Simulation summary

Nb2O5 (space group I-4m2)
functional: DFT-r2SCAN
formation enthalpy: -2.84 eV per atom
measured: Nb2O5 (phase not stated): formation enthalpy = -1905 kJ/mol (298 K)

Ru9Pt8Cu6Au4 (space group Cm)
functional: DFT-r2SCAN
formation enthalpy: -0.04 eV per atom

MgHfAs2 (space group I4_1/amd)
functional: DFT-r2SCAN
formation enthalpy: -0.91 eV per atom

Lu3TaV7SiO24 (space group P1)
functional: DFT-HSE06
formation enthalpy: -2.83 eV per atom

Sc4Ti9C11 (space group C2/m)
functional: DFT-r2SCAN
formation enthalpy: -0.86 eV per atom

ZnIn2GeN4 (space group P-42m)
functional: r2SCAN+rVV10
formation enthalpy: -0.21 eV per atom

Sb2TeSe2 (space group R-3m)
functional: r2SCAN+rVV10
formation enthalpy: -0.19 eV per atom

HfPt4 (space group I4/m)
functional: DFT-r2SCAN
formation enthalpy: -0.79 eV per atom

Li3Au4 (space group R-3)
functional: DFT-r2SCAN
formation enthalpy: -0.48 eV per atom

InAlAs2 (space group Pna2_1)
functional: DFT-r2SCAN
formation enthalpy: -0.50 eV per atom

BaLaMgFeO5 (space group P4mm)
functional: DFT-HSE06
formation enthalpy: -2.72 eV per atom

Li2MgCl4 (space group Cmmm)
functional: r2SCAN+rVV10
formation enthalpy: -2.17 eV per atom

Ga16Al15Si2As31 (space group R3m)
functional: HSEsol
formation enthalpy: -0.47 eV per atom

Ta3InC2S2 (space group P6_3/mmc)
functional: DFT-r2SCAN
formation enthalpy: -0.81 eV per atom

Zr5IrTe3 (space group C2/m)
functional: DFT-r2SCAN
formation enthalpy: -0.89 eV per atom

germanium dioxide (space group C2/c)
functional: DFT-r2SCAN
formation enthalpy: -1.76 eV per atom
measured: GeO2 (phase not stated): formation enthalpy = -580 kJ/mol (298 K)